1. bismuth oxysulphide (Pnnm): PET-OMat-S (machine-learned potential) V/N 18.4 A^3/atom
2. ordered In0.5Ga0.25Al0.25P (P3m1): PBEsol+D3(BJ) (remark: doubtful: it includes the strain energy of another functional's geometry) E_f -0.26 eV per atom
3. CaMgPb2P4 (Ama2): SCAN+rVV10 (remark: doubtful: it includes the strain energy of another functional's geometry) total energy with respect to the I-4-ordered phase 57.43 meV/atom
4. Cd2SnSSe2 (P-3m1): DFT-LDA DOS within ~0.2 eV of EF 0.118 states/eV per atom